Calculated properties

formula & space group & method & result \\
\hline
Ba1 O8 Sr2 V2 & R3̄m, rhombohedral & r²SCAN & high-frequency relative permittivity 3.67 \\
As2 Se2 Si1 Zn3 & P4̄m2, tetragonal & r²SCAN+rVV10 & mass per unit volume 5.06 g/cc; formation energy ΔEcp relative to the most competing phases 29 meV atom⁻¹; crystal binding energy relative to isolated atoms 3.19 eV atom⁻¹ \\
TiSnO4 & Cmmm & r²SCAN & modulus of elasticity in shear 109 GPa; Young's modulus (Y) 280 GPa \\
beryllium polonide (101̄0) & P6₃mc, hexagonal & r²SCAN & surface energy σ 0.3 J m⁻² \\